CsIrS2 (R-3m) | r2SCAN | theoretical density 7.17 g/cc | formation energy ΔE<sub>cp</sub> relative to the most competing phases 6 meV atom⁻¹
PtIrV<sub>4</sub>B<sub>4</sub> (Pmmm) | r2SCAN | theoretical density 10.32 g/cc | formation energy ΔE<sub>cp</sub> relative to the most competing phases 67 meV atom⁻¹ | cohesive energy 6.36 eV/atom | DOS at the Fermi level 0.72 per eV per atom
lithium metaborate (Aem2) | r2SCAN | theoretical density 2.18 g/cc | formation energy ΔE<sub>cp</sub> relative to the most competing phases 71 meV atom⁻¹ | cohesive energy 5.85 eV/atom; vs observed: LiBO2 (phase not stated): density = 2.18 g/cm³ (298 K, monoclinic)
Cs2AgF4 (Cmce) | PBE | theoretical density 4.70 g/cc | formation energy ΔE<sub>cp</sub> relative to the most competing phases -2 meV atom⁻¹ | cohesive energy 3.33 eV/atom
C15 Ni<sub>2</sub>Zr | r2SCAN | theoretical density 8.39 g/cc | formation energy ΔE<sub>cp</sub> relative to the most competing phases 57 meV atom⁻¹ | cohesive energy 5.39 eV/atom | DOS at the Fermi level 0.97 per eV per atom
Sc3PtC (P4/mmm) | r2SCAN | theoretical density 6.70 g/cc | formation energy ΔE<sub>cp</sub> relative to the most competing phases 13 meV atom⁻¹ | cohesive energy 5.95 eV/atom | DOS at the Fermi level 0.34 per eV per atom
PdBi (I41/a) | r2SCAN | theoretical density 12.19 g/cc | cohesive energy 3.38 eV/atom | DOS at the Fermi level 0.429 per eV per atom; vs observed: PdBi (sobolevskite, P63/mmc): density = 11.88 g/cm³ (X-ray density)
LuPaRh2 (P21/c) | r2SCAN | theoretical density 12.52 g/cc | formation energy ΔE<sub>cp</sub> relative to the most competing phases 6 meV atom⁻¹ | DOS at the Fermi level 0.74 per eV per atom
HgHf<sub>2</sub>Se (P6<sub>3</sub>/mmc) | r2SCAN | theoretical density 12.77 g/cc | formation energy ΔE<sub>cp</sub> relative to the most competing phases 117 meV atom⁻¹ | cohesive energy 4.54 eV/atom | DOS at the Fermi level 0.61 per eV per atom
double perovskite TiNiLa<sub>2</sub>O<sub>6</sub> | PBE | theoretical density 6.45 g/cc | formation energy ΔE<sub>cp</sub> relative to the most competing phases 53 meV atom⁻¹ | cohesive energy 6.56 eV/atom
potassium hexafluoroarsenate (Fm-3m) | PBE | theoretical density 2.14 g/cc | formation energy ΔE<sub>cp</sub> relative to the most competing phases -208 meV atom⁻¹ | cohesive energy 3.77 eV/atom
Lu<sub>2</sub>Rb<sub>3</sub>Br<sub>9</sub> (P-3m1) | r²SCAN+rVV10 | theoretical density 4.63 g/cc | cohesive energy 3.84 eV/atom
Cs2NaGaP2 (Ibam) | r²SCAN+rVV10 | theoretical density 4.07 g/cc | formation energy ΔE<sub>cp</sub> relative to the most competing phases -47 meV atom⁻¹ | cohesive energy 2.76 eV/atom; vs observed: Cs2NaGaP2 (phase not stated): density = 4.01 g/cm³ (orthorhombic, X-ray density)
CrBO3 (R-3c) | r²SCAN+U | theoretical density 4.24 g/cc | formation energy ΔE<sub>cp</sub> relative to the most competing phases -46 meV atom⁻¹
OsMnSr<sub>2</sub>O<sub>6</sub> (P4/mnc) | r²SCAN+rVV10 | theoretical density 7.15 g/cc | cohesive energy 5.69 eV/atom | DOS at the Fermi level 0.094 per eV per atom
Al<sub>2</sub>MgSiAs<sub>4</sub> (Cmc2<sub>1</sub>) | r2SCAN | theoretical density 3.64 g/cc | formation energy ΔE<sub>cp</sub> relative to the most competing phases 38 meV atom⁻¹ | cohesive energy 3.62 eV/atom
PbPd<sub>2</sub>La<sub>2</sub> (P4/mbm) | PBE | theoretical density 9.02 g/cc | formation energy ΔE<sub>cp</sub> relative to the most competing phases -51 meV atom⁻¹ | cohesive energy 4.60 eV/atom | DOS at the Fermi level 0.59 per eV per atom
Ni<sub>3</sub>U<sub>2</sub>Si<sub>6</sub> (Cmmm) | r2SCAN | theoretical density 8.07 g/cc | formation energy ΔE<sub>cp</sub> relative to the most competing phases -10 meV atom⁻¹ | cohesive energy 5.40 eV/atom | DOS at the Fermi level 0.47 per eV per atom
ThCa<sub>2</sub>I<sub>6</sub> (P2/m) | r²SCAN+rVV10 | theoretical density 5.00 g/cc | cohesive energy 3.70 eV/atom | DOS at the Fermi level 0.289 per eV per atom
PbK<sub>4</sub>O<sub>3</sub> (Cc), treated as non-magnetic | r2SCAN | theoretical density 3.72 g/cc | cohesive energy 3.17 eV/atom
titanium oxybromide (Pmmn) | r2SCAN | theoretical density 4.10 g/cc | formation energy ΔE<sub>cp</sub> relative to the most competing phases 3 meV atom⁻¹ | cohesive energy 5.35 eV/atom; vs observed: density = 4.24 g/cm³ (orthorhombic, X-ray diffraction)
ZnMgY (P-62m) | r2SCAN | theoretical density 4.37 g/cc | formation energy ΔE<sub>cp</sub> relative to the most competing phases -35 meV atom⁻¹ | cohesive energy 2.75 eV/atom | DOS at the Fermi level 0.71 per eV per atom
Si (C2/m) | r2SCAN | theoretical density 2.17 g/cc | formation energy ΔE<sub>cp</sub> relative to the most competing phases 99 meV atom⁻¹; vs observed: Si (Fd-3m): density = 2329 kg/m³ (293 K)
PtAgKBr<sub>6</sub> (R3) | r²SCAN+rVV10 | theoretical density 5.48 g/cc | cohesive energy 2.86 eV/atom
IrOsCe (Imma) | r2SCAN | theoretical density 15.86 g/cc | formation energy ΔE<sub>cp</sub> relative to the most competing phases 48 meV atom⁻¹ | cohesive energy 6.93 eV/atom | DOS at the Fermi level 1.27 per eV per atom
WCrO<sub>4</sub> (C2/m) | r²SCAN+U | theoretical density 7.90 g/cc | formation energy ΔE<sub>cp</sub> relative to the most competing phases 13 meV atom⁻¹
NiFeGa2S5 (R3m) | r²SCAN+rVV10 | theoretical density 4.13 g/cc | cohesive energy 4.14 eV/atom
fergusonite LuNbO4 (C2/c) | r2SCAN | theoretical density 7.75 g/cc | formation energy ΔE<sub>cp</sub> relative to the most competing phases -105 meV atom⁻¹ | cohesive energy 7.11 eV/atom
Gd<sub>2</sub>CF<sub>2</sub> (P-3m1) | r²SCAN+rVV10 | theoretical density 7.93 g/cc | formation energy ΔE<sub>cp</sub> relative to the most competing phases -74 meV atom⁻¹ | cohesive energy 6.24 eV/atom
Sn<sub>2</sub>Ga<sub>3</sub>Ni<sub>5</sub> (Cmcm) | r2SCAN | theoretical density 8.72 g/cc | formation energy ΔE<sub>cp</sub> relative to the most competing phases 19 meV atom⁻¹ | cohesive energy 4.13 eV/atom | DOS at the Fermi level 0.39 per eV per atom
LuLaS<sub>3</sub> (Cmcm) | r²SCAN+rVV10 | theoretical density 5.83 g/cc | formation energy ΔE<sub>cp</sub> relative to the most competing phases -11 meV atom⁻¹ | cohesive energy 6.08 eV/atom
LaB2N3 (P-62m) | r2SCAN | theoretical density 4.88 g/cc | formation energy ΔE<sub>cp</sub> relative to the most competing phases 16 meV atom⁻¹ | cohesive energy 6.60 eV/atom